First-principles data

Cd2HgO3 (space group C2/m); r2SCAN; crystal density 9.615 g/cc; average nearest-neighbour interatomic distance 2.366 angstrom; lattice parameter a 17.52 angstrom; b 3.378 angstrom; length of lattice vector c 5.850 angstrom; conventional unit cell angle β 109.2 degrees